Computed values

Formula & System & Theory & Remark & Mean energy of the 2nd-lowest spin-majority Ti d-like level in the CB above the VB edge [eV] & E$_{min}$ − E$_{VBM}$ of the second-lowest majority-spin Ti d level in the conduction band [eV] & Upper band edge of the 2nd-lowest Ti d level (majority spin) in the CB above the VB edge [eV] & Occupation of the second-lowest majority-spin Ti d level in the CB [%] & Share on Ti of the second-lowest majority-spin Ti d level in the conduction band [%] \\
\hline
Ti-substituted ZnO (P63mc, Zn-site dopant fraction 6.25%, dopant concentration 2.6×10²¹ cm⁻³) & neutral dopant superlattice, lattice fixed at the undoped r2SCAN value, C$_s$ site, without SOC & TASK on r2SCAN geometries & not checked against measurements; another form is close in energy, and other methods may prefer it & 3.81 & 3.43 & 4.55 & 3 & 79 \\
Zn$_2$SnO$_4$ (P$_{4122}$) with 12.5% of the Zn sites occupied by Ti (3.1×10²¹ cm⁻³) & ordered neutral dopants, site CN = 6 (O neighbors), undoped-host lattice (r2SCAN), w/o SOC & TASK on r2SCAN geometries & not checked against measurements; dopant states pin the Fermi level, so the carrier count is an estimate; the valence band edge is ill-defined & 4.34 & 4.14 & 4.41 & 36 & 81 \\